Simulation summary

RuSb<sub>2</sub> (010)/CaTa<sub>4</sub>O<sub>11</sub> (10-12) stack by r2SCAN+rVV10 → work of separation 0.608 J/m², shortest distance across 2.14 Å, interface dipole 0.756 eV
PdAs<sub>2</sub> (100)/Cu (111) stack, coincidence cell 3 by r2SCAN+rVV10 → work of separation 2.27 J/m², shortest distance across 2.25 Å, contact potential 0.145 eV
ε-GaSe (0001)/YCuS<sub>2</sub> (100) stack by r2SCAN+rVV10 → work of separation 0.248 J/m², shortest distance across 3.41 Å, interface dipole -0.253 eV
Fm-3m Na2Te(111) on P-3m1 MgBe2N2(0001) by r2SCAN+rVV10 → work of separation 0.357 J/m², shortest distance across 2.71 Å, interface dipole -0.168 eV
Al0.8125Ga0.1875As0.3125P0.6875/ZnS0.25Se0.75 on GaAs0.6875P0.3125(110) by HSE06 + SOC → hole barrier from the first layer into the second 0.477 eV, calculated first layer's gap 2.05 eV, calculated second layer's gap 2.50 eV
PdCoO2 on InGaP2(001) by r2SCAN with HSE06 band edges (remark: this method failed a lab check: a barrier's change between two contacts on one III–V crystal; this method failed a lab check: a barrier's change between two nitrides or other such compounds on Si or Ge) → electron barrier 0.176 eV, hole barrier 1.56 eV
PbTe (100)/Si<sub>2</sub>CN<sub>4</sub> (100) stack by r2SCAN+rVV10 → work of separation 0.651 J/m², shortest distance across 2.38 Å, interface dipole -0.508 eV
Al (111) on GaSb (111)B, coincidence cell 4 by r2SCAN+rVV10 with HSE06 band edges (remark: this method failed a lab check: a barrier's change between two metals on one substrate) → electron barrier 0.714 eV, hole barrier -0.0992 eV; vs observed: Al on GaSb: Schottky barrier for electrons = 0.6 eV (300 K, n-type; average where reported values spread)
Fm-3m Ag(110) on Fm-3m PbF2(110) by r2SCAN+rVV10 (remark: this method failed a lab check: work of separation) → work of separation 0.694 J/m²
TiO<sub>2</sub> (110) (P4<sub>2</sub>/mnm) deposited on HfSiO<sub>4</sub> (101), coincidence cell 3 by r2SCAN+rVV10 with HSE06 band edges → valence offset (film less substrate) -0.208 eV, conduction offset (film less substrate) -4.12 eV
AlPd on amorphous ZrO2 by r2SCAN with HSE06 band edges (remark: a learned potential made the glass; doubtful) → hole barrier 3.99 eV
In<sub>2</sub>PdRu<sub>2</sub>Hf [P4/mmm, #123] by r²SCAN → formation energy -0.54 eV per atom
In<sub>0.375</sub>Ga<sub>0.625</sub>As<sub>0.8125</sub>P<sub>0.1875</sub>/In<sub>0.4375</sub>Al<sub>0.375</sub>Ga<sub>0.1875</sub>P, (001) orientation, at the in-plane lattice constant of GaAs by HSE06 + SOC → electron barrier from the first layer into the second 0.379 eV, hole barrier from the first layer into the second 0.735 eV, calculated first layer's gap 1.04 eV, calculated second layer's gap 2.15 eV
Rh (100)/Ir (100) stack, coincidence cell 3 by r2SCAN+rVV10 → work of separation 6.70 J/m², shortest distance across 2.70 Å, contact potential -0.543 eV
Fm-3m LiCl(100) on C2221 Y3TaO7(100), fit 2 by r2SCAN+rVV10 with HSE06 band edges → valence offset (film less substrate) -1.09 eV, conduction offset (film less substrate) 1.74 eV
Au (111)/ZnAl<sub>2</sub>Se<sub>4</sub> (001) stack by r2SCAN+rVV10 (remark: this method failed a lab check: work of separation) → work of separation 0.862 J/m²